When interstitial P in monoclinic ZrO2 (space group P21/c) is calculated with r2SCAN with HSE06 band edges (remark: a lower state may be missing; such peaks were too low in GaN), the emission peak if radiative (electron capture at charge +2) is 1.41 eV. We ran rev-vdW-DF2 on CHOH* on Rh(111) (remark: this method missed its lab check) and found that its formation energy (against CH4(g), H2O(g) and H2(g)) is 1.21 eV. When an ordered monolayer of the thiol C12H10S (R-SH → RS* + ½ H2, R = biphenyl-4-yl) on unmodified copper (100) (4.51 molecules per nm², 2 per cell) is calculated with r2SCAN+rVV10 on rev-vdW-DF2 geometries (remark: this kind of calculation missed its lab check; without the metal adatoms that real thiolates bind; such changes were mostly too negative), the change in work function on coating is -1.37 eV. When an O atom (bonded to 4 In at 2.07 to 2.28 Å) in a-InGaO (In:Ga = 2:1) (defect-free, quenched sample 2) is calculated with HSE06 on r2SCAN geometries (remark: such values missed their lab check; a learned potential made the glass), the quadrupole coupling C_Q of ¹⁷O is -1.95 MHz. When the gas-phase reaction Pt(acac)2 → Pt(acac) + acac (acac: acetylacetonato) is calculated with r2SCAN-D4//PBE0-D3(BJ) (remark: not checked against measurements), the bond dissociation enthalpy at 298 K is 476.9 kJ/mol. When the gas-phase dissociative ionization e⁻ + GeCl(NMe2) → Ge(NMe2)⁺ + Cl + 2 e⁻ is calculated with ωB97M-V//ωB97X-D3(BJ) (remark: not checked against measurements), the thermochemical threshold energy at 0 K is 10.61 eV. We ran r2SCAN on HSE06 geometries on Sc on the In site in c-indium oxide (charge +1, spin 1/2, on the In site with 6 O at a mean 2.19 Å, about C1 symmetry, nucleus: O with 3 In at 2.10 to 2.28 Å and 1 Sc at 2.17 Å, 2.67 Å from the atom with the most spin) (remark: in a test radical the isotropic part was over 25% off the all-electron value) and found that its isotropic ¹⁷O hyperfine coupling a is -15.1 MHz and its axial ¹⁷O hyperfine coupling b (A∥ = a + 2b) is -21.6 MHz. We ran optB88-vdW//rev-vdW-DF2 on SiCl2SiCl3(ads) → SiCl3(ads) + SiCl2(ads) on C54-phase TiSi2(111) with Si termination (remark: the same calculation in rev-vdW-DF2 missed its lab check) and found that its activation barrier from the adsorbed reactant is 0.57 eV. We ran HSE on interstitial As in HfZrO4 (space group P-1) (an ordered alloy) (remark: a lower state may be missing; this method missed its lab check) and found that its highest stable charge is 5 e and its lowest stable charge is -3 e. We ran ωB97X-D3(BJ) on the saddle point for the gas-phase SiCl4 + AlH3 → SiHCl3 + AlH2Cl ligand-exchange reaction (singlet path, step 1 of 2) and found that its Al-Cl distance (bond that the reaction forms) is 2.42 Å and its Al-Cl Mayer bond order (bond that the reaction forms) is 0.42. We ran transition-state theory on rev-vdW-DF2//r2SCAN+rVV10 on the reaction AlMe2(OiPr) → AlMe(OiPr)* + Me* (AlMe2(OiPr) = isopropoxodimethylaluminium) at a full inhibitor layer of aniline (bound by aniline → C6H6N* + ½ H2; 1.9 per nm²) on bare Ru(0001) slab (1.57 nm² cell, gas at 10 Pa) (remark: not checked against measurements; the product can fall back, so it assumes a further step that takes 1 s; with estimated vibrations) and found that its log10 of the net rate per site in s⁻¹, ignoring competing reactions (150 °C) is -5.1, its log10 of the net rate per site in s⁻¹, ignoring competing reactions (250 °C) is -4.2 and its log10 of the net rate per site in s⁻¹, ignoring competing reactions (350 °C) is -5.5. We ran ωB97M(2)//PBE0-D3(BJ) on the gas-phase reaction GaH2I → GaHI + H (remark: not checked against measurements) and found that its bond dissociation enthalpy at 298 K is 324.0 kJ/mol. When tungsten ad-atom on a single freestanding sheet of 2H-phase MoS2 is calculated with r2SCAN+rVV10+SOC (remark: the same atoms are lower as another defect; such values missed their lab check), the transition level above valence band (0/-1) is 1.70 eV, the transition level below conduction band (0/-1) is 0.03 eV and the transition level relative to the vacuum level (0/-1) is -4.43 eV. We ran ωB97M-V//PBE0-D3(BJ) on the gas-phase reaction Rh(cod)Cp → Rh(cyclo[CH2CH2CHCHCH2CHCHCH]) + CpH (cod: 1,5-cyclooctadiene) (remark: this method missed its lab check on main-group barriers; the saddle lies below the separated products) and found that its activation enthalpy at 298 K (one step) is 361.9 kJ/mol. When hexagonal close-packed osmium is calculated with RPBE + Boltzmann transport with electron-phonon scattering (remark: the same calculation in r2SCAN missed its lab check on Hall coefficients for a constant mean free path), the ordinary weak-field Hall coefficient at 295 K (negative if electron-like) (field along a) is 1.31 ×10⁻¹⁰ m³/C, the ordinary weak-field Hall coefficient at 295 K (negative if electron-like) (field along c) is 0.951 ×10⁻¹⁰ m³/C, the ordinary weak-field Hall coefficient at 295 K (negative if electron-like) (averaged over directions) is 1.19 ×10⁻¹⁰ m³/C and the phonon-limited Hall mobility at 295 K (from the means over directions) is 15 cm²/(V s). When adsorbed SiH(CH3)3 on Ir(111) with preadsorbed CH3 at 7.8 per nm² (1.03 nm² cell) is calculated with rev-vdW-DF2 (remark: this method missed its lab check on clean surfaces; it may split as it lands), the change in adsorption energy from the clean surface (positive if weaker) is 0.13 eV.